Calculated properties

crystal & symmetry & case & functional & enthalpy of dissolution per As atom [eV] & As solution enthalpy at saturation [eV] & lattice volume change per dissolved arsenic atom [Å^3] & excess of the dissolution enthalpy at saturation over its element-referenced value [eV] \\
\hline
CaF2-type CoSi$_{2}$ & - & dilute As solute & r²SCAN & 0.49 & 0.63 & 2.8 & 0.14 \\
GeTe & No. 166 & dilute As solute & r²SCAN & 0.07 & 0.19 & -18.7 & 0.12 \\